{"compound": "bare Rh(111) surface", "system": "ordered monolayer of the phosphonic acid C7H9O3P (R-PO(OH)2 → RPO3H* + ½ H2, R = benzyl), packing density 4.6 molecules/nm², 2 per supercell", "method": "rev-vdW-DF2", "mean number of bonds to the surface [per molecule]": 2.5, "mean bond length from the molecule's O to the surface's Rh [Å]": 2.19}
{"compound": "a-InGaZnO (In:Ga:Zn = 1:3:2)", "system": "O atom (neighbours Ga at 1.89 Å (which has 4 O), Zn at 1.93 Å (3 O), Ga at 1.96 Å (5 O); 2.99 Å from the defect) at an O vacancy (charge 0; the missing O was bonded to 2 Ga and 1 Zn; nearest metals Ga at 1.5 Å, Ga at 1.6 Å, Zn at 1.9 Å, Ga at 3.5 Å and Zn at 3.5 Å)", "method": "r2SCAN ΔSCF", "remark": "not checked against measurements; a learned potential made the glass", "core-level O 1s binding-energy shift (relative to its element's mean in the defect-free film) [eV]": -0.15}